Calculated properties

With derived from AMSET without the carriers' screening of phonons (r2SCAN's bands fitted to HSE06's, with spin-orbit coupling), and from the phonons' Boltzmann equation (r2SCAN), we obtain for ordered Mg0.25Zn0.75Sb (space group P21) (temperature: 300) a figure of merit zT at 900 K and optimal hole doping, with κl scaled from its 300 K value of 1.82.
Calculations on CsAg3S2 (space group P-3m1) (temperature: 900, bands: hse06, carriers: holes, doping: 19) with derived from AMSET without the carriers' screening of phonons (r2SCAN's bands fitted to HSE06's, with spin-orbit coupling), and from the phonons' Boltzmann equation (r2SCAN) yield a figure of merit zT at 900 K and optimal hole doping, with κl scaled from its 300 K value of 0.98.
With derived from AMSET without the carriers' screening of phonons (r2SCAN's bands fitted to HSE06's, with spin-orbit coupling), and from the phonons' Boltzmann equation (r2SCAN+rVV10), we obtain for Ca3AlSb3 (space group Pnma) a figure of merit zT at 900 K and optimal hole doping, with κl scaled from its 300 K value of 0.55.
Calculations on ScGeSbTe4 (space group Pnma) (temperature: 900, bands: hse06, carriers: holes, doping: 19) with derived from AMSET without the carriers' screening of phonons (r2SCAN's bands fitted to HSE06's, with spin-orbit coupling), and from the phonons' Boltzmann equation (r2SCAN) yield a figure of merit zT at 900 K and optimal hole doping, with κl scaled from its 300 K value of 1.51.